At the r²SCAN+rVV10 level, YPd$_3$Bi$_3$ [P6$_3$/mmc] shows a V/N of 22.5 Å3/atom.
At the r²SCAN+rVV10 level, LaTiSbS6 [Pnma] shows a V/N of 23.5 Å3/atom.
According to r²SCAN+rVV10, SnGeO [C2/m] has a V/N of 18.9 Å3/atom.
According to r²SCAN+U, Nd$_2$Cu$_2$O$_5$ [P4$_2$/m] has a V/N of 13.0 Å3/atom.